DFT results

crystal	space group	system	method	remark	result	experimental value
FeYC	P4<sub>2</sub>/mmc	neutral yttrium vacancy (V<sub>Y</sub>), supercell size: 24 atoms, reference: pure elements	r2SCAN+rVV10	-	formation energy 5.89 eV	-
NiRu<sub>2</sub>Y<sub>3</sub>	P4/mmm	-	DFT (PBEsol)	-	C<sub>33</sub> 192.1 GPa; C<sub>44</sub> 38.83 GPa; Poisson's ratio ν<sub>H</sub> in the Hill approximation 0.312; isotropic aggregate V<sub>P</sub> 4.786 km/s; polycrystalline transverse sound velocity 2.500 km/s; θ<sub>D</sub>^el 313.2 K	-
Zn<sub>7</sub>Pd<sub>2</sub>Zr<sub>3</sub>	C2/m	neutral palladium vacancy (V<sub>Pd</sub>), 36-atom simulation cell	DFT (PBEsol)	-	density of states within about 0.4 eV of the Fermi energy 0.807 states/eV per atom	-
In<sub>6</sub>Pt<sub>4</sub>Ba	I-42m	-	HISS	-	density of states within about 0.4 eV of the Fermi energy 0.282 states/eV per atom	-
Cs2PdS2	Immm	-	r2SCAN meta-GGA	-	cell volume per atom 29.4 Å^3/atom	-
TiInAgS<sub>3</sub>(010) slab	Cmcm	15.1 Å thick film	mBEEF	-	E<sub>vac</sub> − E<sub>VBM</sub> 4.54 eV	-
Ga<sub>2</sub>Sc<sub>4</sub>O	I4/mmm	-	HSE06 hybrid DFT	-	calculated E<sub>g</sub> 0.00 eV	-
PbS	P2<sub>1</sub>/m	tin replacing lead (Sn<sub>Pb</sub>) (6-fold site), site fraction 1/16	HSE06 hybrid DFT	doubtful: it includes the strain energy of another functional's geometry	substitutional energy 0.27 eV	-
SnCu<sub>4</sub>Sb	F-43m	neutral antisite tin on the antimony sublattice (Sn<sub>Sb</sub>), 24-atom simulation cell	r2SCAN meta-GGA	-	average nearest-neighbor outward relaxation at the defect site -0.013 Å; maximum change in position of a host atom 0.015 Å	-
CdMgS<sub>2</sub>(010) slab	Pna2<sub>1</sub>	12.2 Å thick film	HSE06 hybrid DFT	-	calculated E<sub>g</sub> 3.54 eV	-
BaIr	P63/mmc	-	r2SCAN meta-GGA	-	density of states within about 0.2 eV of the Fermi energy 0.459 states/eV per atom; mean magnitude of the group velocity on the Fermi surface 6.525 10⁵ m/s	-
Mg5Zn2In	Fmmm	neutral O interstitial, 32-atom cell, from the pure elements	DFT (PBEsol)	-	formation energy -4.20 eV	-
RuRh2NiAl4	Amm2	Co substituting for Ni, 1 in 4	DFT (PBEsol)	-	density of states within about 0.4 eV of the Fermi energy 0.280 states/eV per atom	-
Nb<sub>5</sub>Ta<sub>2</sub>	I4/mmm	-	PBEsol+DMFT	-	largest long-lived d-shell local moment in the paramagnetic state 0.144 μB; largest instantaneous d-shell magnetic moment 1.747 μB; mass enhancement factor 1.089	-
VCoSi	P-62m	neutral Si vacancy (next to 3 Co and 6 V), 27-atom cell, from the pure elements	DFT-LDA	doubtful: it includes the strain energy of another functional's geometry	formation energy 4.02 eV	-
CN	Pnnm	arsenic replacing carbon (As<sub>C</sub>), site fraction 1/16	LAK	doubtful: it includes the strain energy of another functional's geometry	substitutional energy 7.43 eV	-
ZnCd<sub>2</sub>Mg<sub>2</sub>S<sub>5</sub>(010) slab	Cm	8.0 Å thick film	r2SCAN meta-GGA	-	electron affinity (EA) 3.55 eV	-
NiPdGe	P4/nmm	-	DFT (PBEsol)	-	density of states within about 0.4 eV of the Fermi energy 0.225 states/eV per atom	-
SnHg<sub>2</sub>GeAs<sub>3</sub>P	P1	-	BEEF-vdW	-	cell volume per atom 27.9 Å^3/atom	-
Ir<sub>4</sub>La<sub>2</sub>GeAs<sub>3</sub>	P-4m2	tin replacing germanium (Sn<sub>Ge</sub>), site fraction 1/4	HSE06 hybrid DFT	-	density of states within about 0.4 eV of the Fermi energy 0.363 states/eV per atom	-
Ru6IrAg	P4/mmm	neutral Ir vacancy, 32-atom cell, from the pure elements	PET-OMat-S (machine-learned potential)	-	formation energy 3.52 eV	-
NaBi2TaO6	R3	neutral Ta vacancy, 40-atom cell	DFT (PBEsol)	doubtful	net spin magnetisation per cell 0.378 μB; max. atomic spin moment m<sub>s</sub> 0.020 μB	-
Fe<sub>2</sub>BiLaO<sub>6</sub>	R32	-	SCAN	doubtful: it includes the strain energy of another functional's geometry	enthalpy of formation -2.08 eV per atom	-
Co	P6/mmm	(0001) surface, 10.4 Å film	HSE06 hybrid DFT	doubtful: it includes the strain energy of another functional's geometry	E<sub>surf</sub> 1.18 J/m2	Co (Fm-3m): mean surface energy = 2.282 J/m² (high temperature, near melting point)